Computed values

According to CCSD(T)//ωB97X-D3(BJ), the gas-phase EI fragmentation pathway V(SH)4 + e⁻ → [V(SH)3]⁺ + SH + 2e⁻ (remark: not checked against measurements; some of this molecule's thresholds have a large triples correction; spin-contaminated) has a thermochemical threshold E_th(0 K) of 10.86 eV.

According to r²SCAN-D4//ωB97X-D3(BJ), the gas-phase ion-pair formation e⁻ + ReCl4 → ReCl3⁺ + Cl⁻ + e⁻ (remark: not checked against measurements) has a thermochemical threshold E_th(0 K) of 7.94 eV.

At the ωB97M-V//ωB97X-D3(BJ) level, the gas-phase dissociative electron attachment e⁻ + AlHI2 → AlHI + I⁻ (remark: not checked against measurements) shows a thermochemical threshold E_th(0 K) of 0.53 eV.

At the ωB97M-V//ωB97X-D3(BJ) level, dissociative ionization of gaseous W(CF3)F5 into W(CF3)F4 + F⁺ + 2 e⁻ by electron impact (remark: not checked against measurements) shows a thermochemical threshold E_th(0 K) of 21.72 eV.

According to CCSD(T)//ωB97X-D3(BJ), the reaction H3PO3(g) + e⁻ → PO(OH)2(g) + H⁻(g) (parent molecule: phosphonic acid) (remark: not checked against measurements) has a thermochemical threshold E_th(0 K) of 3.26 eV.

At the ωB97M-V//ωB97X-D3(BJ) level, the gas-phase electron-impact dissociative ionization e + WCl4(OH) → WCl3(OH)⁺ + Cl + 2e (remark: not checked against measurements) shows a thermochemical threshold E_th(0 K) of 10.87 eV.

According to r²SCAN-D4//ωB97X-D3(BJ), the gas-phase dissociative ionization e⁻ + BH2(OSiMe3) → BH(OSiMe3)⁺ + H + 2 e⁻ (remark: not checked against measurements) has a thermochemical threshold E_th(0 K) of 9.92 eV.

At the ωB97M-V//ωB97X-D3(BJ) level, the gas-phase electron-impact dissociative ionization GeH2Br + e⁻ → GeH2⁺ (weakly bound complex) + Br + 2e⁻ (remark: not checked against measurements) shows a thermochemical threshold E_th(0 K) of 11.07 eV.